vdW-DF-C09 predicts that the (101) face of scheelite SrWO4 (I41/a) (4.9 Å thick film) (remark: doubtful: it includes the strain energy of another functional's geometry) has a surface energy of 0.74 J/m².
HSE gives Br substituting for S in Zr3N2S (P63/mmc) (1 in 6) (remark: doubtful: the cell isn't fully relaxed) a density of states within about 0.4 eV of the Fermi level of 0.233 states/eV per atom.
r²SCAN predicts that the (001) face of FeB-type LaSi (Pnma) (9.0 Å thick film) has a surface energy of 1.16 J/m².
HSE predicts that CaPdIn2 (Cmcm) (remark: doubtful: it includes the strain energy of another functional's geometry) has an energy of formation of -0.74 eV per atom.
r2SCAN+D3(BJ)-ATM predicts that CaCuO2 (Cmmm) has a density of states within about 0.2 eV of the Fermi level of 0.213 states/eV per atom.
r2SCAN+D3(BJ) gives PtTa2S2Se4 (C2/m) a lattice constant a of 12.36 Å, a lattice constant b of 3.336 Å, a lattice constant c of 10.15 Å, a density of 8.193 g/cm³, a mean distance to the nearest neighbour of 2.455 Å and a β of the conventional cell of 114.8 °.
SevenNet-l3i5 (machine-learned potential) predicts that Ni5AsTeSe (Cmcm) (remark: doubtful: it includes the strain energy of another functional's geometry) has an energy of mixing from Ni5AsTe2 and Ni5AsSe2 in the I4/mmm structure of -3.422 meV/atom.
PBE0 gives P at the As position in Fr2NaAsBr6 (Fm-3m) (1 in every 4 substituted) a calculated widest gap near the Fermi level of 3.747 eV and a calculated gap between filled and empty levels of 3.747 eV.
GGA-PBEsol gives Ba at the Sr position in alpha-ThSi2-type SrSi2 (1 in every 10 substituted) a density of states within about 0.4 eV of the Fermi level of 0.295 states/eV per atom.
HSE gives the (010) surface of Cd3ZnTe4 (Pmc21) (15.6 Å film) a mean distance to the nearest neighbour of 2.753 Å, a distance between the film's outermost nuclei of 13.39 Å and a shortest distance between two atoms of 2.686 Å.
HSE gives the (001) face of ScSeS (C2/m) (5.0 Å thick film) a calculated smallest direct gap of 2.249 eV.
GGA-PBEsol gives the (100) face of Ta5Mo2 (I4/mmm) (6.4 Å thick film) a surface energy of 3.35 J/m².
r²SCAN gives Pb at the Al position in RhCuAl2 (Fm-3m) (1 in every 16 substituted) a lattice constant a of 6.004 Å, a mean distance from the doped site to its 8 nearest neighbours of 2.720 Å and a change in volume per atom of 2.824 %.
r²SCAN predicts that a neutral Sn-on-Cd antisite defect (site 2 of 2) in Cd3SnS4 (P4/mmm) (supercell size: 32 atoms) has a density of states within about 0.4 eV of the Fermi level of 0.123 states/eV per atom.
r²SCAN gives Mo at the P position in Ag3PSe4 (P-43n) (1 in every 4 substituted) a lattice constant a of 7.274 Å, a mean distance from the doped site to its 4 nearest neighbours of 2.373 Å and a change in volume per atom of 0.651 %.
PET-OMat-S (machine-learned potential) gives the (100) surface of MoPtNi2 (I4/mmm) (3.7 Å film) a surface energy of 2.34 J/m².